crystal, symmetry, case, functional, cost of the cheapest exchange of two atoms by a learned potential [eV], height of the lowest other order in a small cell by a learned potential [meV per atom]
Sc₂OsIn, #123, pair: In Os, a learned potential, 0.93, 40
Ru₃Rh₃Ge₈, #82, pair: Rh Ru, a learned potential, -0.13, -8